Computed values

[ωB97M-V/C-PCM//B3LYP-D4] wet-etch step in which H2SO4 in water breaks the In-As bond of the InAs cluster model In(OH)2(H2O)-AsH2, microsolvated by 3 additional H2O, c(preassociated etchant) = 1 mol/L, entering ligand first adds to the metal center (remark: this method missed its lab check; the metal has fewer neighbors than in many solids, so may react far more easily than its film; the metal may hold too few waters; ωB97M-V's barriers on metals are below measured ones): effective activation Gibbs energy at 25 °C (maximum rise above the lowest preceding minimum, reactants included) = 108.1 kJ mol⁻¹, log10 of the Eyring rate constant per bond (s⁻¹) at 25 °C and 1 M preassociated etchant = -6.1
[LAK on r²SCAN geometries] amorphous 2:2:1 indium-gallium-zinc oxide, O atom (bonded to 3 In at 2.06 to 2.10 Å), defect-free, melt-quenched sample 2 (remark: such values missed their lab check; a learned potential made the glass): NQCC C_Q for ¹⁷O = 4.92 MHz
[r²SCAN-D4//ωB97X-D3(BJ)] gas-phase reaction HfCp2Cl2 + cyclo[NHSiH2NHSiH2] → Hf(cyclo[NSiH2NHSiH2])Cp2Cl + HCl, second reactant: a molecular model of a silazane ring of two Si; surface modeled: silicon nitride (remark: not checked against measurements; a structure keeps a stray imaginary mode): ΔH of reaction at 298 K = 68.0 kJ mol⁻¹
[r²SCAN on r²SCAN+rVV10 geometries] hydroxylated alpha-phase Al2O3 (0001) with 15.3 × 10¹⁴ bridging OH groups per cm², adsorbed product of the step O-H* + O-Zr(NMe2)3* → (O)2Zr(NMe2)2* + HNMe2 (earlier: Zr(NMe2)4 binds at O-H and loses NMe2 as HNMe2), θ = 0.73 nm⁻² (remark: the product may have lower forms): vacuum-level shift upon adsorption (vs. the adsorbate-free surface) = 0.31 eV
[DFT (r2SCAN)] NiAl (No. 221), freestanding 1.29 nm (100) film, thickness 9 atomic layers, two Al-terminated surfaces, plus an ordered top-side N adlayer, areal density 6.1 at./nm² (remark: this method missed its lab check on elements' work functions): average work function of the top and bottom surfaces = 3.91 eV
[LAK on r²SCAN geometries] amorphous InGaZnO4 with a low mass density of 5.24 g cm⁻³, O atom (bonded to 2 In and 1 Ga; to 2 In, 1 Ga and 1 Zn without the defect; 3.10 Å from the defect) at an O vacancy (charge +2; the missing O was bonded to 2 Ga and 1 Zn; nearest metals Zn at 1.7 Å, Ga at 2.6 Å, Ga at 2.8 Å, Ga at 3.6 Å and Ga at 3.7 Å) (remark: such values missed their lab check; a learned potential made the glass; includes a lasting rearrangement of the glass): NQCC C_Q for ¹⁷O = 4.92 MHz
[rev-vdW-DF2//r²SCAN+rVV10] α-cristobalite SiO2(101) terminated by 4.9 non-geminal single silanol groups per nm², reaction O-Hf(NEtMe)3* + iPrOH → O-Hf(NEtMe)2(OiPr)* + HNEtMe (co-reactant's ligand exchange; following O-H* + Hf(NEtMe)4 → O-Hf(NEtMe)3* + HNEtMe; the grafted Hf is bonded to one O and one OH of the surface), 1.63 nm² surface cell (remark: not checked against measurements): adsorption energy before reaction (negative if bound) = -0.97 eV, energy of the separated products relative to the separated reactants = -0.50 eV, reaction energy from separated reactants to separated products, best site found = -0.80 eV, reaction energy ΔE, separated reactants → adsorbed products (before desorption) = -0.99 eV, energy required to desorb the gaseous product = 0.49 eV
[r²SCAN+rVV10] a free-standing (-111) film of 5 cation layers cut from monoclinic (P21/c) ZrO2, in-plane lattice relaxed, with areas as cut, bare (remark: not checked against measurements; the k-mesh can miss a band edge): electron affinity (EA) based on the bulk conduction band edge, averaged over the top and bottom surfaces = 3.01 eV
[HSE06 on r²SCAN+rVV10 geometries] Y-doped polar orthorhombic ZrO2 (Pca2₁) with Y on 6.25% of cation sites and charge-compensating vacancies on 1.56% of O sites, ε = -1% (biaxial), (111) film, Zr30Y2O63 SQS supercell, uniform P reversal, oxygen moving across the cation planes via a Pbcm structure: calculated electronic band gap (at the transition state) = 4.68 eV
[hybrid DFT (HSE06)] an O vacancy with added N near the interface of amorphous Al2O3 on amorphous InGaZnO4, 1.5 Å into the amorphous InGaZnO4 from interface 1 (remark: one site in one model): integrated spin density in charge state 0 = 1 Bohr magnetons, d(N–Ga), shortest bond of the N atom, q = 0 = 1.926 angstrom, q_IAO(N), charge state 0 = -0.66 e, maximum on-site spin moment from Hirshfeld partitioning, on N, charge state 0 = 0.78 Bohr magnetons
[HISS] an N dangling bond (backed by two Si) near the interface of Si3N4 on the polar faces of Al0.25Ga0.75N, 3.3 Å into the amorphous Si3N4 from interface 2, the N face, (000-1), of Al0.25Ga0.75N against Si3N4, total charge +1, reaction: N-H + H on an anion → bare N + H2 (remark: one path at one site in one model; the bonds that change differ from those named; an end point may not be fully relaxed; not checked against measurements): energy of the initial structure minus the summed energies of a lone neutral dangling bond, a gas-phase H2 molecule and a hole at the Al0.25Ga0.75N VB maximum = -6.19 eV
[DFT (r2SCAN)] Si (No. 227), ordered substitutional alloy with Bi occupying 1/16 of the Si sites, charge-neutral Si15Bi cell with F-43m symmetry, sheared on the (111) plane in the [11-2] direction, remaining stresses relaxed to zero (remark: on a coarse k-mesh that may miss the band edges): Eg at the highest stress reached in r2SCAN (highest filled to lowest empty state, 0 if the impurity supplies carriers) = 0.00 eV